| crystal | space group | method | result |
|---|---|---|---|
| MnCrTe2 | Imm2, orthorhombic | MACE-MPA-0 (machine-learned potential) | shear modulus (VRH average) 22.16 GPa; isotropic Young's modulus in the Voigt–Reuss–Hill (VRH) scheme 57.55 GPa; Poisson's ratio (Voigt–Reuss–Hill average) 0.298; polycrystalline longitudinal sound velocity 3.464 km s⁻¹; shear sound speed (polycrystalline) 1.857 km s⁻¹; Debye temperature from elastic constants 215.9 K |
| Ni3Pd2Co3 | Pm, monoclinic | MACE-MPA-0 (machine-learned potential) | shear modulus (VRH average) 79.89 GPa; isotropic Young's modulus in the Voigt–Reuss–Hill (VRH) scheme 210.3 GPa; Poisson's ratio (Voigt–Reuss–Hill average) 0.317; polycrystalline longitudinal sound velocity 5.566 km s⁻¹; shear sound speed (polycrystalline) 2.884 km s⁻¹; Debye temperature from elastic constants 417.2 K |
| ordered HgSe0.8Te0.2 | I-4m2, tetragonal | DFT (LDA) | shear modulus (VRH average) 14.33 GPa; isotropic Young's modulus in the Voigt–Reuss–Hill (VRH) scheme 39.53 GPa; C11 80.95 GPa; C12 35.17 GPa; C13 49.25 GPa; C33 63.03 GPa |
| K2Au2GeSe4 | Fddd | SevenNet-l3i5+D3(BJ) (machine-learned potential) | shear modulus (VRH average) 6.18 GPa; isotropic Young's modulus in the Voigt–Reuss–Hill (VRH) scheme 16.96 GPa; Poisson's ratio (Voigt–Reuss–Hill average) 0.372; polycrystalline longitudinal sound velocity 2.297 km s⁻¹; shear sound speed (polycrystalline) 1.038 km s⁻¹; Debye temperature from elastic constants 115.2 K |